GGA-PBEsol gives LuY2O4Br [No. 63] a total magnetic moment per atom of 0.00 μB/atom.